Calculations on the band of the bend of SiH bonded to three Si (2 modes per cell) at the reacting site after the step SnH4(g) → SnH3* + H* (at the two atoms of one dimer (bare Si and bare Si)) on clean Si(001)-(2×1) surface (2.4 nm² per periodic cell) with r2SCAN+rVV10 (remark: the product may have lower forms) yield an intensity-weighted average harmonic wavenumber of 617 cm⁻¹ and a harmonic frequency ω of the deuterated analog (D for H) of 463 cm⁻¹.